α-cristobalite SiO2(101) with 4.9 single silanols per nm², C atom (in C12H15HfO; bonded to 3 C and Hf; one of 2 alike) of the adsorbed product of the step O-Hf(MeCp)2(OMe)* + H2O → O-Hf(MeCp)2(OH)* + MeOH (earlier: Hf(MeCp)2Me(OMe) binds at O-H and loses Me as CH4), coverage 0.61 per nm² | r²SCAN+rVV10 (remark: the product may have lower forms) | shortest bond length C-C 1.41 Å | longest bond length C-C 1.49 Å | bond length C-Hf 2.57 Å | height above the adsorbate-free surface's top heavy atom 2.5 Å